{"compound": "Y2Zr2N3", "space_group": "R-3m, No. 166", "system": "(01-18) surface plane", "method": "DFT-r2SCAN", "workfunction [eV]": 2.7}
{"compound": "MgIrIn2", "space_group": "Cmcm", "system": "(001) surface", "method": "DFT-r2SCAN", "workfunction [eV]": 3.9}
{"compound": "Y4NiS3", "space_group": "P2/c, No. 13", "system": "(10-1) surface plane, NSP calculation", "method": "DFT-r2SCAN", "workfunction [eV]": 2.9}
{"compound": "Co3Ni7", "space_group": "C2/m, No. 12", "system": "(310) surface plane", "method": "DFT-r2SCAN", "workfunction [eV]": 4.6}
{"compound": "InGaTe", "space_group": "Imma", "system": "(001) surface", "method": "DFT-r2SCAN", "workfunction [eV]": 4.0}
{"compound": "Zr3ON", "space_group": "C2/m", "system": "(131) surface", "method": "DFT-r2SCAN", "workfunction [eV]": 2.8}
{"compound": "Ba5SnI5", "space_group": "C2/m, No. 12", "system": "(010) surface plane", "method": "DFT-r2SCAN", "workfunction [eV]": 1.9}
{"compound": "CaNiIn4", "space_group": "Cmcm", "system": "(010) surface, no spin", "method": "DFT-PBEsol", "workfunction [eV]": 4.1}
{"compound": "dhcp praseodymium", "space_group": "P63/mmc, No. 194", "system": "(10-11) surface plane", "experiment": "Pr (hexagonal, P63/mmc): work function 2.7 eV (photoelectric)", "method": "DFT-r2SCAN", "workfunction [eV]": 3.0}
{"compound": "Sc4TaN5", "space_group": "Immm, No. 71", "system": "(010) surface plane", "method": "DFT-r2SCAN", "workfunction [eV]": 2.1}
{"compound": "Hf3MoZn2", "space_group": "P-3m1", "system": "(10-14) surface", "method": "DFT-r2SCAN", "workfunction [eV]": 3.8}
{"compound": "CaPtIn2", "space_group": "Cmcm", "system": "(170) surface", "method": "DFT-r2SCAN", "workfunction [eV]": 3.4}
{"compound": "Zr2Ni6Cu", "space_group": "C2/m", "system": "(26-1) surface, no spin", "method": "DFT-r2SCAN", "workfunction [eV]": 4.0}
{"compound": "Ta3Mo", "space_group": "Immm, No. 71", "system": "(112) surface plane", "method": "DFT-r2SCAN", "workfunction [eV]": 4.8}
{"compound": "LiSc3Rh4", "space_group": "R-3m", "system": "(11-23) surface", "method": "DFT-r2SCAN", "workfunction [eV]": 3.6}
{"compound": "Mg5Zn6", "space_group": "Cmmm, No. 65", "system": "(131) surface plane", "method": "DFT-r2SCAN", "workfunction [eV]": 3.8}
{"compound": "ThSn2", "space_group": "Cmcm, No. 63", "system": "(010) surface plane", "method": "r2SCAN+rVV10", "workfunction [eV]": 4.0}
{"compound": "Ag5Au3", "space_group": "Cmmm, No. 65", "system": "(221) surface plane", "method": "DFT-r2SCAN", "workfunction [eV]": 4.7}
{"compound": "Ti4V3", "space_group": "P21/m", "system": "(11-2) surface", "method": "DFT-r2SCAN", "workfunction [eV]": 3.9}
{"compound": "Hf2CuSi4", "space_group": "Cmcm, No. 63", "system": "(010) surface plane", "method": "DFT-r2SCAN", "workfunction [eV]": 4.2}
{"compound": "Ta5Ga3", "space_group": "I4/mcm, No. 140", "system": "(110) surface plane", "method": "DFT-r2SCAN", "workfunction [eV]": 4.4}
{"compound": "Ni6Zn5Al", "space_group": "P2/m, No. 10", "system": "(121) surface plane, NSP calculation", "method": "DFT-r2SCAN", "workfunction [eV]": 4.9}
{"compound": "MnFe2Co4Ge", "space_group": "I4/mmm", "system": "(100) surface", "method": "DFT-r2SCAN", "workfunction [eV]": 4.8}
{"compound": "La4Cu", "space_group": "I4/m", "system": "(121) surface", "method": "DFT-r2SCAN", "workfunction [eV]": 2.9}
{"compound": "Ba4SnSb", "space_group": "I41/amd, No. 141", "system": "(110) surface plane", "method": "DFT-r2SCAN", "workfunction [eV]": 2.4}
{"compound": "Sc4Sb3S", "space_group": "Cmmm, No. 65", "system": "(201) surface plane", "method": "DFT-r2SCAN", "workfunction [eV]": 3.9}
{"compound": "InNbS2", "space_group": "P-6m2", "system": "(0001) surface", "method": "r2SCAN+rVV10", "workfunction [eV]": 3.7}
{"compound": "full-Heusler Ni2MnGe", "system": "(211) surface plane", "method": "DFT-r2SCAN", "workfunction [eV]": 4.4}
{"compound": "Hf4NiAs", "space_group": "I422, No. 97", "system": "(112) surface plane, NSP calculation", "method": "DFT-r2SCAN", "workfunction [eV]": 3.7}
{"compound": "Sc7Co2Te2", "space_group": "Imm2", "system": "(010) surface", "method": "DFT-r2SCAN", "workfunction [eV]": 3.8}
{"compound": "BaPdCd2", "space_group": "Cmcm, No. 63", "system": "(130) surface plane", "method": "DFT-r2SCAN", "workfunction [eV]": 3.0}
{"compound": "Ti2WPd", "space_group": "Fm-3m, No. 225", "system": "(331) surface plane", "method": "DFT-r2SCAN", "workfunction [eV]": 4.2}